r²SCAN+rVV10 gives Cs2PdBr6 (I4/mmm) a density of 4.86 g/cm³ and a cohesive energy of 2.78 eV/atom. r2SCAN predicts that Pd1 Pr1 Si3 (I4mm) has a density of 6.08 g/cm³, an energy above competing phases of 46 meV/atom and a states at Fermi level of 0.28 per eV per atom. r²SCAN+rVV10 predicts that C2 O2 Tl1 (Fmmm) has a density of 5.25 g/cm³, an energy above competing phases of 315 meV/atom and a cohesive energy of 5.33 eV/atom. r²SCAN+rVV10 predicts that Be4 I16 K1 Na7 (Pm) has a density of 3.99 g/cm³, an energy above competing phases of 38 meV/atom and a cohesive energy of 2.80 eV/atom. r2SCAN predicts that kesterite Ag2ZnGeS4 (I-4) has a density of 4.66 g/cm³, an energy above competing phases of -19 meV/atom and a cohesive energy of 3.35 eV/atom. Experiment gives Ag2ZnGeS4 (tetragonal) a density of 4.6799 g/cm³ (calculated from X-ray lattice parameters). r²SCAN+rVV10 predicts that Mg1 Na2 Sn1 Te4 (I-4) has a density of 4.03 g/cm³, an energy above competing phases of 36 meV/atom and a cohesive energy of 2.92 eV/atom. r2SCAN gives Hf3Ir5B2 (P4/mbm) a density of 17.51 g/cm³, an energy above competing phases of 83 meV/atom, a cohesive energy of 7.60 eV/atom and a states at Fermi level of 0.23 per eV per atom. r2SCAN gives FeB-type HfSi a density of 10.14 g/cm³, an energy above competing phases of -84 meV/atom, a cohesive energy of 6.37 eV/atom and a states at Fermi level of 0.19 per eV per atom. Experiment gives it a density of 10.28 g/cm³ (X-ray). r2SCAN predicts that Be1 O1 Ru2 (P3m1) (treated as non-magnetic) has a density of 9.08 g/cm³, a cohesive energy of 6.15 eV/atom and a states at Fermi level of 0.391 per eV per atom. r²SCAN+rVV10 gives Ra2SbI (R-3m) a density of 5.91 g/cm³, an energy above competing phases of -19 meV/atom and a cohesive energy of 3.45 eV/atom. r2SCAN predicts that Al1 Ba1 Pd1 (Pbcm) has a density of 5.97 g/cm³, an energy above competing phases of 34 meV/atom, a cohesive energy of 3.85 eV/atom and a states at Fermi level of 0.44 per eV per atom. r2SCAN gives MgSiO3 (R3c) a density of 3.99 g/cm³, an energy above competing phases of 217 meV/atom and a cohesive energy of 5.83 eV/atom. When MgSiO3 (enstatite, Pbca) is measured, the density is 3.2 g/cm³ (298 K). r2SCAN predicts that KSb(BO3)2 (P-3) has a density of 3.30 g/cm³ and a cohesive energy of 5.44 eV/atom. r2SCAN gives K1 N1 O3 (Pmmn) a density of 2.47 g/cm³, an energy above competing phases of 10 meV/atom and a cohesive energy of 3.88 eV/atom. In experiments on K1 N1 O3 (Pnma), the density is 2.1 g/cm³ (298 K) and the cohesive energy is 1804.1 kJ/mol (enthalpy of atomisation at 298.15 K). r2SCAN gives Ag2 Mg1 (Cmcm) a density of 7.53 g/cm³, an energy above competing phases of 10 meV/atom, a cohesive energy of 2.63 eV/atom and a states at Fermi level of 0.25 per eV per atom. r2SCAN gives Ni4 P2 Y1 (P42/mnm) a density of 7.19 g/cm³, a cohesive energy of 5.07 eV/atom and a states at Fermi level of 0.72 per eV per atom.